DFT results

HSE06 on r2SCAN geometries gives an O atom (bonded to 3 In at 2.07 to 2.14 Å) in underdense amorphous InGaZnO4 of density 4.75 g/cm³ (non-defective cell, melt-quench realization 2) (remark: such values missed their lab check; a learned potential made the glass; the sign means little, as η is near 1) a C_Q (e²qQ/h) of ¹⁷O of 4.01 MHz.